Compound & Space group & Case & Functional & Remark & Result \\
\hline
a-HfO$_2$ (6.7 OH/nm²) & - & reaction C4H10O3P* + H* → C4H10 + HO3P* at a full inhibitor layer of butylphosphonic acid (bound by BuPO3H2 + OH* → PC4H10O3* + H2O; 3.3 per nm²), cell footprint 1.19 nm² & r2SCAN+rVV10 & one patch of a glass that a learned potential made; other bonds change too & Bader charge of the reacting O atom at the transition state -1.20 e; Bader charge of the reacting H atom at the transition state 0.38 e; Bader charge of the reacting C atom at the transition state -0.46 e; Bader charge of the reacting P atom at the transition state 3.55 e \\
surface reaction CCH$_2$CHCH(O)CHC_ads → CHCH(O)CHC_ads + CH$_2$C_ads over Ru(0001) & - & - & RPBE//rev-vdW-DF2 & - & activation barrier from the adsorbed reactant 0.77 eV \\
α-quartz SiO$_2$ & P3$_2$21 & nitrogen substitutional on oxygen next to an interstitial copper atom, charge +2, spin 1, about C1 symmetry, nucleus: Cu with 1 N at 1.85 Å and 2 O at 1.91 to 2.21 Å, part of the defect, 1.85 Å from the atom with the most spin & PBEsol on HSE06 geometries & - & net spin on the atom (in its Voronoi cell) 0.637 electrons \\
Cu (111), bare & - & reaction Si2Cl6 → Si(SiCl3)Cl2* + Cl*, cell footprint 0.88 nm² & optB88-vdW//r2SCAN+rVV10 & not checked against measurements & reaction energy (from the separated reactants to the adsorbed products, with the surface annealed) -1.52 eV \\
Si4O5N2 on Si(001) & - & O atom (bonded to 2 Si at 1.62 to 1.64 Å with an angle of 123°; 0.4 Å from the defect's centre; 1.4 Å into the amorphous Si4O5N2 from the interface) at an N vacancy (charge 0; spin moment 1 μB; 1.0 Å into the amorphous Si4O5N2 from the interface) in a stack & HSE06 ΔSCF & atoms' shifts narrowly missed their lab check; one small model of the interface; the mean of any spin-split line; atoms move off their sites & core-level O 1s binding-energy shift (relative to the mean line inside the amorphous Si4O5N2 without the defect) -0.32 eV \\
Pca2_1 ZrO$_2$ (110) slab in vacuum (8 cation layers) & - & top and bottom surfaces each with 3 NH replacing oxygen per 37 Å² cell, polar direction c & r2SCAN+rVV10 & not checked against measurements; sensitive to the arrangement of H & mean bond length of NH bound to 3 cations (at the face with the higher vacuum level) 2.21 Å; mean Bader charge of NH bound to 3 cations (at the face with the higher vacuum level) -1.20 e; mean bond length of NH2 bound to 1 cation (at the face with the higher vacuum level) 2.09 Å; mean Bader charge of NH2 bound to 1 cation (at the face with the higher vacuum level) -0.64 e; mean bond length of O bound to 3 cations (at the face with the higher vacuum level) 2.12 Å; mean Bader charge of O bound to 3 cations (at the face with the higher vacuum level) -1.34 e \\
H-covered Ge(001)-2×1, strained by +1.5% in its plane & - & reaction H* + H* → H2(g) (recombinative desorption; both atoms leave one Ge atom) with both atoms from the first of two neighbouring top atoms that aren't dimerised (GeH-H and GeH-H), 2.64 nm² cell & ωB97M-V//r2SCAN+rVV10 with a CCSD(T) cluster correction & not checked against measurements & reaction energy (to the separated products) 1.16 eV; reaction energy (to the adsorbed products, before desorption) 1.19 eV \\
C14 SrMg2 & P63/mmc & r2SCAN structure & r2SCAN with spin–orbit coupling + Boltzmann transport with a constant mean free path & not checked against measurements & transverse orbital magnetoresistance Δρ/ρ (averaged over three axes, with field times mean free path at 100 T nm) 6.0 %; transverse orbital magnetoresistance Δρ/ρ (averaged over three axes, with field times mean free path at 1000 T nm) 120 %; longitudinal orbital magnetoresistance Δρ/ρ (averaged over three axes, with field times mean free path at 100 T nm) 2.3 %; longitudinal orbital magnetoresistance Δρ/ρ (averaged over three axes, with field times mean free path at 1000 T nm) 24 % \\